Computed values

| formula | symmetry | functional | optical reflectivity R at 450 nm [%] | optical reflectivity R at 550 nm [%] | optical reflectivity R at 633 nm [%] | optical reflectivity R at 650 nm [%] |
|---|---|---|---|---|---|---|
| TbPt4In | F-43m | r2SCAN | 55 | 60 | 55 | 54 |
| ordered Sr$_{0.5}$Ca$_{0.5}$Au$_{2}$ | P6/mmm | r2SCAN | 41 | 51 | 46 | 45 |
| Zr$_{2}$Rh$_{2}$Ga$_{3}$ | C2/m | r2SCAN | 45 | 47 | 52 | 54 |
| Ca$_{4}$YSe$_{5}$ | I4/m | r2SCAN+rVV10 | 16 | 12 | 8 | 7 |
| Ca2Ga3Ge | Pmm2 | r2SCAN | 47 | 50 | 42 | 41 |
| LaRh$_{6}$Sb$_{4}$ | P-6m2 | r2SCAN | 43 | 55 | 51 | 51 |
| HfPtZn | P-62m | r2SCAN | 55 | 55 | 48 | 46 |
| MoPdPt14 | P4/mmm | r2SCAN | 74 | 75 | 78 | 78 |